DFT results

r²SCAN+rVV10 gives TaRu2Te6 in C2/m, no. 12 an unscreened plasma frequency of 1.73 eV, a root mean square (RMS) electron velocity on the Fermi surface of 2.18 ×10⁵ m/s, a ρ_0 × λ of 39.4 ×10⁻¹⁶ Ω m², a smallest intraband plasma frequency of 1.04 eV, a largest principal value of ω_p of 2.34 eV and a resistivity–mean free path product along the best axis of 23.2 ×10⁻¹⁶ Ω m².
r²SCAN+rVV10 gives SbP2 in C2/m, no. 12 an unscreened plasma frequency of 2.23 eV, a root mean square (RMS) electron velocity on the Fermi surface of 6.47 ×10⁵ m/s, a ρ_0 × λ of 68.7 ×10⁻¹⁶ Ω m², a smallest intraband plasma frequency of 1.50 eV, a largest principal value of ω_p of 2.63 eV and a resistivity–mean free path product along the best axis of 52.7 ×10⁻¹⁶ Ω m².
DFT (r2SCAN) gives Ho3InN in Pm-3m, no. 221 an unscreened plasma frequency of 3.31 eV, a root mean square (RMS) electron velocity on the Fermi surface of 5.02 ×10⁵ m/s and a ρ_0 × λ of 22.5 ×10⁻¹⁶ Ω m².
DFT (r2SCAN) gives Y3Ag4Zn2 in Amm2, no. 38 an unscreened plasma frequency of 4.20 eV, a root mean square (RMS) electron velocity on the Fermi surface of 4.65 ×10⁵ m/s, a ρ_0 × λ of 14.0 ×10⁻¹⁶ Ω m², a smallest intraband plasma frequency of 3.47 eV, a largest principal value of ω_p of 5.14 eV and a resistivity–mean free path product along the best axis of 8.81 ×10⁻¹⁶ Ω m².
DFT (r2SCAN) predicts that Mg11Pd4Au9 in Cmmm, no. 65 has an unscreened plasma frequency of 5.53 eV, a root mean square (RMS) electron velocity on the Fermi surface of 8.28 ×10⁵ m/s, a ρ_0 × λ of 14.2 ×10⁻¹⁶ Ω m², a smallest intraband plasma frequency of 5.12 eV, a largest principal value of ω_p of 6.24 eV and a resistivity–mean free path product along the best axis of 11.1 ×10⁻¹⁶ Ω m².
DFT (r2SCAN) gives PuCoGa in P-62m, no. 189 an unscreened plasma frequency of 2.78 eV, a root mean square (RMS) electron velocity on the Fermi surface of 2.20 ×10⁵ m/s, a ρ_0 × λ of 17.8 ×10⁻¹⁶ Ω m², a smallest intraband plasma frequency of 2.50 eV, a largest principal value of ω_p of 3.26 eV and a resistivity–mean free path product along the best axis of 10.6 ×10⁻¹⁶ Ω m².
DFT (r2SCAN) gives Sc4AuC2Sb in P-6m2, no. 187 an unscreened plasma frequency of 3.88 eV, a root mean square (RMS) electron velocity on the Fermi surface of 5.31 ×10⁵ m/s, a ρ_0 × λ of 20.3 ×10⁻¹⁶ Ω m², a smallest intraband plasma frequency of 1.14 eV, a largest principal value of ω_p of 4.68 eV and a resistivity–mean free path product along the best axis of 14.2 ×10⁻¹⁶ Ω m².
r²SCAN+rVV10 gives CaLa2YSb4 in P2/m, no. 10 an unscreened plasma frequency of 2.54 eV, a root mean square (RMS) electron velocity on the Fermi surface of 4.08 ×10⁵ m/s, a ρ_0 × λ of 33.7 ×10⁻¹⁶ Ω m², a smallest intraband plasma frequency of 2.40 eV, a largest principal value of ω_p of 2.65 eV and a resistivity–mean free path product along the best axis of 30.9 ×10⁻¹⁶ Ω m².